{"compound": "NbPt4Pd2", "space_group": "C2/m, No. 12", "method": "PET-OMAD-S (machine-learned potential)", "VRH shear modulus G [GPa]": 82.93, "E_VRH [GPa]": 223.4, "Hill-averaged Poisson ratio": 0.347, "aggregate compressional wave velocity VP [km/s]": 4.544, "aggregate shear-wave velocity VS [km/s]": 2.201, "elastic-constant Debye temperature TD [K]": 298.3}
{"compound": "In3Ga2N5", "space_group": "Cm", "system": "Si substituting for N (site 2 of 5), 1 in 15", "method": "PBEsol", "remark": "doubtful: the moment doesn't fit the electron count, so bands are partly filled on this k-mesh", "total spin magnetic moment of the cell [Bohr magnetons]": 0.689, "largest local magnetic moment (spin contribution) [Bohr magnetons]": 0.119}
{"compound": "Ti3Ru2Au", "space_group": "P4/mmm, No. 123", "method": "WC", "DOS within ~0.2 eV of EF [states/eV per atom]": 0.794}
{"compound": "NiF2", "space_group": "Cmmm, No. 65", "system": "substitutional copper impurity at the nickel site (Cu_Ni), 1 out of 8", "method": "PBEsol+U", "calculated E_gap (HOMO-LUMO) [eV]": 2.126}
{"compound": "HgZnS2", "space_group": "I-42d", "method": "rMS-RPBEl", "heat of formation [eV atom⁻¹]": -0.4}
{"compound": "Rb2LiAlH6 (110)", "space_group": "Fm-3m, No. 225", "system": "11.3 Å thin film", "method": "HISS", "calculated lowest direct band-gap energy E_dir [eV]": 3.659}
{"compound": "SrSnS2 (010)", "space_group": "Cm, No. 8", "system": "5.9 Å thin film", "method": "r2SCAN", "electron affinity χ [eV]": 1.9}
{"compound": "Zr2MoSi6", "space_group": "C222, No. 21", "method": "LDA", "DOS within ~0.2 eV of EF [states/eV per atom]": 0.258}
{"compound": "K3InBr4", "space_group": "I4/mmm, No. 139", "system": "neutral indium monovacancy (V_In), 32-site supercell, all Δμ = 0 relative to the elemental phases", "method": "HSE06", "defect formation enthalpy ΔHf [eV]": 0.8}
{"compound": "RbGdO2", "space_group": "R-3m", "system": "(11-20) surface, 3.5 Å film", "method": "r2SCAN", "largest local magnetic moment (spin contribution) [Bohr magnetons]": 6.859}
{"compound": "Ti2Ni", "space_group": "Fd-3m, No. 227", "system": "substitutional germanium impurity at the nickel site (Ge_Ni), 1 out of 8", "method": "r2SCAN", "substitution energy E_sub [eV]": -0.6}
{"compound": "ReSeTe (110)", "space_group": "F-43m, No. 216", "system": "9.0 Å thin film", "method": "HISS+SOC", "E_vac − E_VBM [eV]": 5.2}
{"compound": "Ca2Sn2AsP", "system": "(110) film, about 12 Å thick", "method": "HSE06", "DOS within ~0.2 eV of EF [states/eV per atom]": 0.216}
{"compound": "Rh7Pt", "space_group": "Fm-3m, No. 225", "system": "substitutional silver impurity at the platinum site (Ag_Pt), 1 out of 4", "method": "optB88-vdW", "remark": "doubtful: it includes the strain energy of another functional's geometry", "substitution energy E_sub [eV]": 1.2}
{"compound": "CaPbSn2Te2S2", "space_group": "Imma", "method": "r2SCAN", "cell volume per atom [Å3/atom]": 30}
{"compound": "RaAg2SnSe4", "space_group": "I222", "system": "neutral Se-on-Sn antisite, 32-atom cell", "method": "r2SCAN", "mean outward relaxation of the nearest neighbours around the defect [angstrom]": 0.009, "displacement d_max of the most displaced host atom [angstrom]": 0.031}
{"compound": "Pt2CuIn4", "space_group": "R-3m", "system": "(10-11) surface, 3.7 Å film", "method": "PET-OMAD-S (machine-learned potential)", "surface energy σ [J/m^2]": 0.8}
{"compound": "HfAg3S4", "space_group": "P-43m, No. 215", "system": "substitutional vanadium impurity at the hafnium site, 1 out of 4", "method": "r2SCAN", "substitution energy E_sub [eV]": 0.8}
{"compound": "Tl2MnSiSe4", "space_group": "I-42m, No. 121", "method": "PBEsol", "remark": "not the ground state", "B0 [GPa]": 32}
{"compound": "PtNiSb4", "space_group": "P2/m, No. 10", "method": "r2SCAN", "DOS within ~0.4 eV of EF [states/eV per atom]": 0.328}
{"compound": "Sc2Zr2Ag", "space_group": "I4/mmm", "system": "(110) surface, 4.5 Å film", "method": "r2SCAN", "average nearest-neighbor distance [angstrom]": 2.876, "distance between the top and bottom atomic planes of the slab [angstrom]": 2.183, "minimum interatomic distance [angstrom]": 2.820}
{"compound": "MnTiVSe4", "space_group": "P1, No. 1", "system": "substitutional hafnium impurity at the titanium site (Hf_Ti), 1 out of 4", "method": "sX-LDA", "calculated width of the largest electronic gap close to EF [eV]": 0.912, "calculated E_gap (HOMO-LUMO) [eV]": 0.912, "total spin magnetic moment of the cell [Bohr magnetons]": 0.000, "largest local magnetic moment (spin contribution) [Bohr magnetons]": 4.669}
{"compound": "RhNiSi4 (11-20)", "space_group": "R-3m, No. 166", "system": "5.8 Å thin film", "method": "r²SCAN+rVV10", "DOS within ~0.2 eV of EF [states/eV per atom]": 0.489}
{"compound": "Ti2VSn", "space_group": "P4/mmm", "system": "(110) surface, 4.7 Å film", "method": "r2SCAN", "DOS within ~0.2 eV of EF [states/eV per atom]": 0.665, "spin polarization ratio near the Fermi energy [%]": 0.91, "largest local magnetic moment (spin contribution) [Bohr magnetons]": 2.046}